Computed values

| Compound | Space group | System | Theory | Bulk modulus [GPa] | measured |
|---|---|---|---|---|---|
| Sn$_3$Si$_2$C$_3$ | #6 | - | PET-MAD-S 1.6 (machine-learned potential) | 114 | - |
| rock salt YSb | - | - | DFT-PBE | 62 | bulk modulus = 66 GPa (NaCl type) |
| hcp Al | - | initial structure: hcp | EAM (force field) | 82 | Al (Fm-3m): bulk modulus = 70 GPa (approximate) |
| Al3PAs2 | P3m1 | - | GFN1-xTB (tight binding) | 69 | - |